DFT results

Q: What does PBEsol give for orthorhombic Si2 Ti1 W1 (Pmc21, no. 26)?
A: The average DOS within approximately ±0.2 eV of the Fermi level is 0.700 states/eV per atom.